{"compound": "SrHfxRu1−xO3 (x = 0.75)", "space_group": "I4/mcm", "system": "random solid solution", "method": "r2SCAN meta-GGA", "remark": "The cell didn't keep the structure that is given, since the atoms of one kind of site moved 0.27 Å together, so its values are those of a distorted form", "mean absolute spin magnetic moment within Ru atomic spheres [μB]": 1.13}
{"compound": "zinc blende Si0.5Ge0.5", "space_group": "F-43m", "system": "fluorine–vacancy complex (F_i–V_Si), ordered alloy", "method": "HSE06 hybrid DFT", "remark": "v_Si–F_i(+1) can rearrange into a lower defect; F_i(+1) can rearrange into a lower defect; F_i can rearrange into a lower defect", "association energy for p-type limit, E_F = E_v (> 0 is attractive) [eV]": 1.51}